Cu(acac)2 adsorbed on Al/Cu-terminated η2-CuAl(001) (axes b < c < a), acac: acetylacetonate
functional: rev-vdW-DF2
shortest bond from adsorbate Cu to surface Al: 2.44 Å
shortest bond from adsorbate Cu to surface Cu: 2.45 Å
shortest bond from adsorbate O to surface Al: 1.80 Å
longest C-C bond length within the adsorbate: 1.51 Å
longest C-O bond length within the adsorbate: 1.32 Å
longest Cu-O bond length within the adsorbate: 2.18 Å